When Sr₂AlSbTe₅ in Cmc2₁ is calculated with r2SCAN and r2SCAN+rVV10, the low-frequency dielectric constant is 32.6.
We ran r2SCAN on ordered Sn₀.₈₇₅Ge₀.₁₂₅O₂ in Immm and found that its low-frequency dielectric constant is 11.9.
We ran r2SCAN on zinc fluorogermanate in R3̄ and found that its low-frequency dielectric constant is 6.0.
We ran r2SCAN on CaPtF6 in R-3 and found that its low-frequency dielectric constant is 4.7.
Experiment gives Cs2Pd3S4 (C2/m) a static permittivity of 8 (approximate value). When Cs2Pd3S4 in Fmmm is calculated with r2SCAN and r2SCAN+rVV10, the low-frequency dielectric constant is 8.6.
When Na₂B₂Se₇ in C2/c is calculated with r2SCAN, the low-frequency dielectric constant is 11.6.
When Al₁₀Si₂O₁₉ in Pm is calculated with r2SCAN, the low-frequency dielectric constant is 6.4.
We ran r2SCAN and r2SCAN+rVV10 on BaS3 in P-421m and found that its low-frequency dielectric constant is 11.1.
We ran r2SCAN and r2SCAN+rVV10 on ThNI in P4/nmm and found that its low-frequency dielectric constant is 16.7.
We ran r2SCAN and HSE06 on cubic perovskite RbPdF₃ and found that its low-frequency dielectric constant is 7.2.
We ran r2SCAN on Sr₂C₃ in Fdd2 and found that its low-frequency dielectric constant is 13.0.
We ran r2SCAN on TiSn₇O₁₆ in Immm and found that its low-frequency dielectric constant is 15.7.